At the DFT (PBEsol) level, CdSrHg2 (Fm-3m) shows a mass per unit volume of 9.941 g/cm^3, a mean nearest-neighbour (NN) spacing of 3.195 Å, an a-axis length of 7.378 Å and an average Cd-site bond length (8 nearest neighbors) of 3.195 Å. At the DFT (PBEsol) level, In$_{6}$GaN$_{7}$ (R3m, #160) shows a mass per unit volume of 6.806 g/cm^3, a mean nearest-neighbour (NN) spacing of 2.110 Å, an a-axis length of 3.479 Å, a cell parameter along the c axis of 59.82 Å and an average N-site bond length (4 nearest neighbors) of 2.133 Å. At the DFT (LDA) level, In2GaSb3 (I-4m2) shows a mass per unit volume of 5.805 g/cm^3, a mean nearest-neighbour (NN) spacing of 2.721 Å, an a-axis length of 4.472 Å, a cell parameter along the c axis of 19.01 Å and an average Sb-site bond length (4 nearest neighbors) of 2.742 Å. At the rVV10 level, WV3Se4Te4 (P3m1) shows a mass per unit volume of 6.763 g/cm^3, a mean nearest-neighbour (NN) spacing of 2.624 Å, an a-axis length of 3.496 Å, a cell parameter along the c axis of 26.97 Å and an average V-site bond length (6 nearest neighbors) of 2.656 Å. According to rev-vdW-DF2, Sn$_{4}$SSe$_{3}$ (Pm, #6) has a mass per unit volume of 5.804 g/cm^3, a mean nearest-neighbour (NN) spacing of 2.741 Å, an a-axis length of 4.437 Å, a b lattice parameter of 4.154 Å, a cell parameter along the c axis of 11.55 Å and an interaxial angle β in the conventional cell of 90.08 degrees. At the DFT (PBEsol) level, VMoN$_{2}$ (R$\bar{3}$m, #166) shows a mass per unit volume of 7.908 g/cm^3, a mean nearest-neighbour (NN) spacing of 2.069 Å, an a-axis length of 2.918 Å, a cell parameter along the c axis of 14.94 Å and an average V-site bond length (6 nearest neighbors) of 2.041 Å. At the PBE+D3(BJ) level, AuYH$_{4}$ (Cmmm, #65) (under 4.5 GPa) shows a mass per unit volume of 8.077 g/cm^3, a mean nearest-neighbour (NN) spacing of 1.698 Å and an average Y-site bond length (6 nearest neighbors) of 2.189 Å. At the DFT (PBEsol) level, YPt$_{2}$InP (P4/nmm, #129) shows a mass per unit volume of 10.86 g/cm^3, a mean nearest-neighbour (NN) spacing of 2.630 Å, an a-axis length of 4.367 Å, a cell parameter along the c axis of 10.02 Å and an average P-site bond length (4 nearest neighbors) of 2.363 Å. At the DFT (PBEsol) level, NiCu$_{2}$AuSn$_{2}$ (I4mm, #107) shows a mass per unit volume of 10.66 g/cm^3, a mean nearest-neighbour (NN) spacing of 2.552 Å, an a-axis length of 3.812 Å, a cell parameter along the c axis of 13.30 Å and an average Ni-site bond length (9 nearest neighbors) of 2.597 Å. At the DFT (r2SCAN) level, BaSnTi$_{2}$O$_{7}$ (Imma, #74) shows a mass per unit volume of 5.630 g/cm^3, a mean nearest-neighbour (NN) spacing of 2.021 Å, an a-axis length of 6.910 Å, a b lattice parameter of 7.366 Å, a cell parameter along the c axis of 10.75 Å and an average Sn-site bond length (2 nearest neighbors) of 1.984 Å. At the DFT (PBE) level, hafnium silicate (F$\bar{4}$3m, #216) (biaxially strained by -2.25% in the (001) plane) shows a mass per unit volume of 3.246 g/cm^3, a mean nearest-neighbour (NN) spacing of 1.679 Å, a shortest bond length from Hf to its first coordination sphere of 1.930 Å, a maximum distance from Hf to its first-shell neighbors of 1.930 Å and an ε$_{zz}$ (z normal to the (001) plane) of 3.405 %. When unstrained HfSiO4 (hafnon, zircon type, I41/amd) is measured, the density is 7 g/cm³. At the DFT (r2SCAN) level, TaSbO$_{5}$ (P2/m, #10) shows a mass per unit volume of 7.431 g/cm^3, a mean nearest-neighbour (NN) spacing of 1.940 Å, an a-axis length of 6.250 Å, a b lattice parameter of 3.772 Å, a cell parameter along the c axis of 7.265 Å and an interaxial angle β in the conventional cell of 93.06 degrees.